formula  case  method  r(Ge–H) (newly formed bond, product) [Å]
H-terminated Ge(111) (one H per surface Ge atom)  etch step (*Ge)GeH2F → *GeH + GeHF(g) (GeHF leaving), 1.25 nm² surface cell  r2SCAN+rVV10  1.54